Simulation summary

When the zirconium tantalum titanium silicide ZrTaTiSi6 (P2, no. 3) is calculated with BLYP, the formation energy is -0.20 eV/atom.

When strontium nitride chloride (Sr2NCl) (R-3m, no. 166) is calculated with DFT (PBEsol), the formation energy is -1.53 eV/atom.